DFT results

Compound; System; Functional; Remark; Lower limit of log10 r_uptake(Ru(0001)) − log10 r_uptake(Si3N4) at 400 °C; Lower limit of log10 r_uptake(Ru(0001)) − log10 r_uptake(Si3N4) at 550 °C; Upper bound on log10 of the uptake-rate ratio, Ru(0001) to Si3N4, at 400 °C; Upper bound on log10 of the uptake-rate ratio, Ru(0001) to Si3N4, at 550 °C
adsorbate-free Ru(0001) against non-crystalline Si3N4 with 4.3 NH2 and 4.3 NH per square nanometre; initial uptake of MoF6 with no inhibitor, precursor partial pressure 10 Pa; transition-state theory on rev-vdW-DF2//r2SCAN+rVV10 (no better than guessing on published processes); "this method missed its lab check on sticking probabilities; first steps on ideal surfaces, not a film's selectivity; one patch of a glass that a learned potential made; the limits are for a further step that takes 1 s or no time; the slab has a lower form; this approach missed its lab check on selectivity"; 0.6; -1.6; 2.9; 3.3